| Crystal | Symmetry | System | Theory | Remark | Result |
|---|---|---|---|---|---|
| GaMn6N2Zn | #225 | - | PBEsol | - | density of states within about 0.4 eV of the Fermi energy 0.841 states/eV per atom; degree of spin polarisation around EF -15.05 %; largest on-site spin moment 1.217 Bohr magnetons; enthalpy of mixing ΔH_mix from the Pm-3m end members Mn3GaN and Mn3ZnN -3.390 meV per atom |
| Nb3S4Se4Ta | #156 | - | r²SCAN+D3(BJ) | doubtful | density of states within about 0.4 eV of the Fermi energy 0.663 states/eV per atom |
| Heusler GeLiPd2 | - | Co_{Pd}, 1 in 16 | PBEsol | - | density of states within about 0.4 eV of the Fermi energy 0.465 states/eV per atom; degree of spin polarisation around EF -3.98 %; total spin magnetic moment of the cell 1.672 Bohr magnetons; largest on-site spin moment 1.085 Bohr magnetons |
| AgAu3IrPt | #99 | - | r2SCAN | - | density of states within about 0.4 eV of the Fermi energy 0.656 states/eV per atom |
| PtSeTe | #156 | P_{Se}, 16.7% P | PBE+D3(BJ) | - | density of states within about 0.4 eV of the Fermi energy 0.295 states/eV per atom |
| ZnSnAs2 | R3m | neutral Zn vacancy, 28-atom cell | PBEsol | - | density of states within about 0.4 eV of the Fermi energy 0.216 states/eV per atom |
| MoSe4Ta | #187 | - | PBE+D3(BJ) | - | density of states within about 0.4 eV of the Fermi energy 0.367 states/eV per atom |
| CGe2Si2Sn | #1 | Al_{Sn} (next to 2 C and 2 Ge), 1 in 6 | r2SCAN | - | density of states within about 0.4 eV of the Fermi energy 0.107 states/eV per atom |
| C4TaTiV2 | #13 | - | r2SCAN | - | density of states within about 0.4 eV of the Fermi energy 0.410 states/eV per atom |
| A15 Nb3Sn | #223 | Bi_{Sn}, 1 in 8 | LDA | doubtful | density of states within about 0.4 eV of the Fermi energy 1.013 states/eV per atom |
| C15 TaV2 | #227 | - | PBE | doubtful | density of states within about 0.4 eV of the Fermi energy 1.034 states/eV per atom |
| HfSi8Ti2Zr | #8 | - | vdW-DF-cx | - | density of states within about 0.4 eV of the Fermi energy 0.285 states/eV per atom |
| Ga2Hf5N2Zr | #8 | - | PBEsol | - | density of states within about 0.4 eV of the Fermi energy 0.507 states/eV per atom |
| V2AlC MAX phase | P63/mmc | - | SCAN | - | density of states within about 0.4 eV of the Fermi energy 0.525 states/eV per atom |
| Mo2NbW | #35 | - | r2SCAN | - | density of states within about 0.4 eV of the Fermi energy 0.495 states/eV per atom |
| TiAl2 | Cmmm | neutral Al vacancy (site 3 of 3), 36-atom cell | PBEsol | - | density of states within about 0.4 eV of the Fermi energy 0.559 states/eV per atom |
| MoReS3Se | #6 | Cl_{S} (site 3 of 6), 8.33% Cl | PBE+D3(BJ) | doubtful: the cells may differ in a second way, such as a distortion that only some of them made, so their differences needn't come from the stated change | density of states within about 0.4 eV of the Fermi energy 0.345 states/eV per atom |
| HfZr | P-6m2 | neutral Zr vacancy, 36-atom cell | optB88-vdW | - | density of states within about 0.4 eV of the Fermi energy 1.006 states/eV per atom |
| BaCa15Sr2 | #12 | - | r2SCAN | - | density of states within about 0.4 eV of the Fermi energy 1.113 states/eV per atom; enthalpy of mixing ΔH_mix from the C2/m end members SrCa5 and BaCa5 0.204 meV per atom |
| AuGaSb2Te5 | #156 | Va_{Te}× (site 4 of 5), 36-atom cell | PBE | - | density of states within about 0.4 eV of the Fermi energy 0.454 states/eV per atom |
| BrClCr2Mg2P2 | #35 | - | r2SCAN | - | density of states within about 0.4 eV of the Fermi energy 0.350 states/eV per atom; degree of spin polarisation around EF 99.99 %; largest on-site spin moment 3.766 Bohr magnetons |
| C15 Bi2Cs | - | Bi_{i}×, 24-atom cell | PBEsol | doubtful | density of states within about 0.4 eV of the Fermi energy 0.435 states/eV per atom |
| NbS2Te2W | #187 | P_{S}, 25% P | LDA (VWN) | - | density of states within about 0.4 eV of the Fermi energy 0.685 states/eV per atom |
| C4GeSi4Sn | #8 | Ge_{C}× (site 3 of 4), 30-atom cell | PBEsol | - | density of states within about 0.4 eV of the Fermi energy 0.160 states/eV per atom |